DFT results

Ru in P63/mmc
functional: PBEsol
remark: not checked against measurements
E_f(V_Ru + Ru_i) at infinite separation: 11.68 eV